Computed values

* ScMnPt2 [I4/mmm]: r2SCAN position of the reflectivity dip 450 nm, R_min at the reflectivity dip 41 %
* tetragonal Ca2Sb [I4/mmm]: r2SCAN+rVV10 Ca–Sb nearest-neighbor distance 3.15 Å
* Li2RaGeS4 [I-42m]: r2SCAN basal-plane hole effective mass 1.2 m_e, m*h,∥c 1.4 m_e
* hexagonal Hf4C2BiSb [P-6m2]: r2SCAN bulk modulus B 144 GPa
* SrCu4Sb2 [P42/mnm]: r2SCAN volume-normalized absorption cross section of a small nanosphere in water (400–700 nm) 17 μm²/μm³, volume-normalized absorption cross section of a small nanosphere in water (700–1350 nm) 5.7 μm²/μm³
* β-pyrochlore Os2RbO6: r2SCAN volume-normalized absorption cross section of a small nanosphere in water (400–700 nm) 30 μm²/μm³, volume-normalized absorption cross section of a small nanosphere in water (700–1350 nm) 9.2 μm²/μm³
* ZnScF5 [C2/c]: r2SCAN shifted to the HSE06 gap absorption threshold for vertical transitions at α = 1 μm⁻¹ 8.46 eV, theoretical onset energy in excess of the band gap Eg 0.46 eV, absorption threshold for vertical transitions at α = 10 μm⁻¹ 8.72 eV, α_dir(589 nm) 0.00 per μm, maximum theoretical PV efficiency for a 0.5-micrometer-thick absorber (direct absorption only) 0.0 %
* monoclinic AlCoLa [P21/c]: r2SCAN plasma frequency 2.17 eV, Fermi velocity vF (rms) 2.50 ×10⁵ m/s, electrical resistivity times electron MFP 28.4 ×10⁻¹⁶ Ω m², minimum plasma energy ħω_p 1.91 eV, maximum Drude plasma frequency 2.40 eV, ρ × λ (best axis) 23.1 ×10⁻¹⁶ Ω m²